DFT results

crystal, symmetry, system, theory, remark, net magnetic moment [μB per atom]
FeCoPt, Pnma, on the lattice of FeCoNi, HSE, -, 1.80
Fe5Sn2Ge, I4/mmm, -, GGA-PBEsol, -, 0.50
Pb3ZrTiRuO9, Amm2, ε_biax = -1.2% in the (100) plane, GGA-PBEsol, -, 0.13
Ir2RhCo4Ni, P4/mmm, -, LDA (VWN), -, 0.44
CuZrF6, P-3, -, r²SCAN, -, 0.12
CoSnF6, I4/m, AFM stacking of FM (110) layers, vdW-DF-cx, -, 0.00
MgCdCoAs2O8, P1, -, AM05, -, 0.23
CrNi2AuN, P4/mmm, -, AM05, not the ground state, 0.51
CsRb2MnO4, I-42m, under 1.5 GPa pressure, PBEsol+SOC, -, 0.25
Cs2ReF6, P-3m1, -, mBJ, -, 0.33
Ca2RuAsO6, C2/m, -, GGA-PBEsol, -, 0.09
SrSn2NiF8, P2/m, constrained to the SrCo2NiF8 lattice, HSE, -, 0.17
CoAg, R-3m, ε_biax = +1.6% in the (0001) plane, LDA, -, 0.82
Na2MnSiSe4, P-4, -, HSE12, -, 0.00
MnC18N5H16O4, P-1, -, r²SCAN, -, 0.09
NbCr3C4, Pm-3m, ε_biax = -1% in the (001) plane, SCAN+rVV10, -, 0.80